Q: What does scalar-relativistic r2SCAN give for an isolated neutral O–La atom pair (lowest-energy electronic solution found, vs. two non-interacting atoms) (remark: not checked against measurements; the basis may hold a barely bound electron too tightly)?
A: The interaction energy (0.35 Å apart) is 2288.3 eV.

Task: estimate the scalar-relativistic LDA result for an isolated neutral Li–Ar atom pair (lowest-energy electronic solution found, vs. two non-interacting atoms) (remark: not checked against measurements).
Answer: interaction energy (0.05 Å apart) 11047.8 eV, interaction energy (0.07 Å apart) 7054.4 eV, interaction energy (0.1 Å apart) 4205.4 eV, interaction energy (0.125 Å apart) 2970.0 eV, interaction energy (0.15 Å apart) 2208.2 eV and interaction energy (0.2 Å apart) 1357.1 eV

Q: What does scalar-relativistic MP2 give for an isolated pair of neutral C and Rb atoms (lowest electronic state found, relative to the separate atoms) (remark: not checked against measurements)?
A: The interaction energy (0.9 Å apart) is 72.53 eV, the interaction energy (1 Å apart) is 45.02 eV, the interaction energy (1.1 Å apart) is 28.14 eV, the interaction energy (1.2 Å apart) is 17.85 eV, the interaction energy (1.3 Å apart) is 11.54 eV and the interaction energy (1.4 Å apart) is 7.613 eV.

Q: What does scalar-relativistic PBE0 give for an isolated pair of neutral Br and Zr atoms (lowest electronic state found, relative to the separate atoms) (remark: not checked against measurements)?
A: The interaction energy (0.7 Å apart) is 676.4 eV, the interaction energy (0.8 Å apart) is 420.6 eV, the interaction energy (0.9 Å apart) is 272.8 eV, the interaction energy (1 Å apart) is 180.1 eV, the interaction energy (1.1 Å apart) is 120.2 eV and the interaction energy (1.2 Å apart) is 80.58 eV.

Task: estimate the scalar-relativistic Hartree-Fock result for an isolated pair of neutral C and Hg atoms (lowest electronic state found, relative to the separate atoms) (remark: not checked against measurements).
Answer: interaction energy (1.1 Å apart) 36.18 eV, interaction energy (1.2 Å apart) 23.44 eV, interaction energy (1.3 Å apart) 15.26 eV, interaction energy (1.4 Å apart) 9.941 eV, interaction energy (1.5 Å apart) 6.441 eV and interaction energy (1.6 Å apart) 4.010 eV

Task: estimate the scalar-relativistic LDA result for an isolated neutral S–Sc atom pair (lowest-energy electronic solution found, vs. two non-interacting atoms) (remark: not checked against measurements).
Answer: interaction energy (0.15 Å apart) 11568.0 eV, interaction energy (0.2 Å apart) 6630.8 eV, interaction energy (0.25 Å apart) 4228.5 eV, interaction energy (0.3 Å apart) 2874.6 eV, interaction energy (0.35 Å apart) 1966.3 eV and interaction energy (0.4 Å apart) 1386.7 eV

Q: What does scalar-relativistic PBE0 give for an isolated neutral Si–Os atom pair (lowest-energy electronic solution found, vs. two non-interacting atoms) (remark: not checked against measurements)?
A: The interaction energy (0.25 Å apart) is 9911.7 eV, the interaction energy (0.3 Å apart) is 6321.9 eV, the interaction energy (0.35 Å apart) is 4238.8 eV, the interaction energy (0.4 Å apart) is 2949.4 eV, the interaction energy (0.45 Å apart) is 2094.2 eV and the interaction energy (0.5 Å apart) is 1509.4 eV.

Task: estimate the scalar-relativistic MP2 result for an isolated pair of neutral Cd and I atoms (lowest electronic state found, relative to the separate atoms) (remark: not checked against measurements).
Answer: interaction energy (1 Å apart) 293.3 eV, interaction energy (1.1 Å apart) 186.4 eV, interaction energy (1.2 Å apart) 119.5 eV, interaction energy (1.3 Å apart) 77.55 eV, interaction energy (1.4 Å apart) 50.80 eV and interaction energy (1.5 Å apart) 33.39 eV

Task: estimate the scalar-relativistic CCSD(T) result for an isolated neutral V–Hf atom pair (lowest-energy electronic solution found, vs. two non-interacting atoms) (remark: not checked against measurements; lacks spin-orbit coupling, which matters here; less sure, as one determinant describes the pair poorly).
Answer: interaction energy (1.5 Å apart) 7.715 eV, interaction energy (1.6 Å apart) 3.304 eV, interaction energy (1.8 Å apart) -0.425 eV and interaction energy (2 Å apart) -1.370 eV

Q: What does scalar-relativistic Hartree-Fock give for an isolated pair of neutral P and Ta atoms (lowest electronic state found, relative to the separate atoms) (remark: not checked against measurements)?
A: The interaction energy (0.25 Å apart) is 10188.7 eV, the interaction energy (0.3 Å apart) is 6475.0 eV, the interaction energy (0.35 Å apart) is 4331.3 eV, the interaction energy (0.4 Å apart) is 3009.9 eV, the interaction energy (0.45 Å apart) is 2139.6 eV and the interaction energy (0.5 Å apart) is 1540.0 eV.

Q: What does scalar-relativistic ωB97M-V give for an isolated neutral Mg–La atom pair (lowest-energy electronic solution found, vs. two non-interacting atoms) (remark: not checked against measurements)?
A: The interaction energy (0.6 Å apart) is 729.3 eV, the interaction energy (0.7 Å apart) is 441.2 eV, the interaction energy (0.8 Å apart) is 273.1 eV, the interaction energy (0.9 Å apart) is 177.3 eV, the interaction energy (1 Å apart) is 121.6 eV and the interaction energy (1.1 Å apart) is 87.00 eV.

Q: What does scalar-relativistic PBE0 give for an isolated neutral Ti–Sb atom pair (lowest-energy electronic solution found, vs. two non-interacting atoms) (remark: not checked against measurements)?
A: The interaction energy (1.2 Å apart) is 74.77 eV, the interaction energy (1.3 Å apart) is 49.40 eV, the interaction energy (1.4 Å apart) is 32.84 eV, the interaction energy (1.5 Å apart) is 21.81 eV, the interaction energy (1.6 Å apart) is 13.96 eV and the interaction energy (1.8 Å apart) is 5.052 eV.